Computed values

| crystal | symmetry | functional | result |
|---|---|---|---|
| CsCl-type YRh | - | B3LYP | spin moment of Rh 0.00 μB |
| Heusler Rh2MnGe | Fm-3m | revPBE | spin moment of Rh 0.00 μB; spin moment of Mn 3.63 μB |